optPBE-vdW predicts that neutral V_{Cd} in tetragonal WSnCdO6 in #102 (36-atom cell) (remark: doubtful: the cell isn't fully relaxed) has a net spin moment of the cell of 1.35 μB and a largest spin moment on one atom of 0.153 μB.